HSE06 run on MgZnSbN3 in Cm, 2 + 2 superlattice finished: volume = 13 Å³ per atom